Computed values

K2Mg2SbBi (P4mm, no. 99) / PET-OMat-S (machine-learned potential) / stiffness matrix element C44: 10.17 GPa / Poisson's ratio (Hill): 0.237 / longitudinal sound velocity vl (polycrystalline): 3.143 km/s / isotropic aggregate VS: 1.845 km/s / θD from elastic constants: 188.6 K
TaNiAl2 (P4/mmm, no. 123) / PET-OMat-S (machine-learned potential) / stiffness matrix element C44: 118.4 GPa / Poisson's ratio (Hill): 0.283 / longitudinal sound velocity vl (polycrystalline): 5.612 km/s / isotropic aggregate VS: 3.088 km/s / θD from elastic constants: 421.8 K
Sr3AlO (Pm-3m) / PBEsol / volume: 27 Å³/atom
BeCd2Zn5S8 (R3m, no. 160) / MACE-MPA-0 (machine-learned potential) / stiffness matrix element C44: 21.58 GPa / Poisson's ratio (Hill): 0.325 / longitudinal sound velocity vl (polycrystalline): 4.984 km/s / isotropic aggregate VS: 2.540 km/s / θD from elastic constants: 307.8 K
CsVOCl4 (C2, no. 5) / mBEEF / formation enthalpy: -1.8 eV atom⁻¹
CuHg2AlS4 (I-42m, no. 121) / SCAN / calculated E_gap: 0.5 eV
LiAgTa2S6 (R3, no. 146) / PBEsol / frequency of the lowest Γ-point optical mode (negative values denote imaginary frequencies): 37.61 cm-1
BaRh6Si4 (P-6m2) / PET-MAD-S 1.6 (machine-learned potential) / compression modulus: 174 GPa